We ran r2SCAN+rVV10 on Ba3WP4 (Pbca) and found that its heat of formation is -1.04 eV/atom.
We ran r2SCAN+rVV10 on In4LaS8Sn (#160) and found that its heat of formation is -0.92 eV/atom.
When CuPd14Sc (#123) is calculated with r2SCAN meta-GGA, the heat of formation is -0.24 eV/atom.
When Fe10Al6B (P-31m) is calculated with r2SCAN meta-GGA, the heat of formation is -0.12 eV/atom.